DFT results

Crystal  Method  N(E) within ~0.2 eV of EF [states/eV per atom]  Average Fermi velocity [10⁵ m/s]
CsCl-type AgLa  WC  1.055  4.744